Calculated properties

3C-SiC (space group F-43m), Au on Si's site, 3C polytype, charge -1, spin 1, about C3v symmetry, nucleus: C with 3 Si at 1.83 to 1.85 Å and 1 Au at 2.14 Å, 2.14 Å from the atom with the most spin, mean of 3 alike; HSE (remark: the ground state is unsure); A(¹³C) principal value (smallest in magnitude): 3.12 MHz; ¹³C hyperfine tensor eigenvalue with the second-largest absolute value: 5.95 MHz; largest-magnitude principal component of the carbon-13 HFC tensor: 48.0 MHz; core-polarization correction to the ¹³C Fermi-contact hyperfine coupling: -18.2 MHz
cubic C (space group Fd-3m), Sn-vacancy complex (V_C–Sn_C), charge -1, spin 1/2, about C2h symmetry, nucleus: C with 4 C at 1.52 to 1.55 Å, 2.41 Å from the atom with the most spin, mean of 4 alike; HSE; A(¹³C) principal value (smallest in magnitude): 5.28 MHz; ¹³C hyperfine tensor eigenvalue with the second-largest absolute value: 5.40 MHz; largest-magnitude principal component of the carbon-13 HFC tensor: 10.2 MHz; core-polarization correction to the ¹³C Fermi-contact hyperfine coupling: -1.47 MHz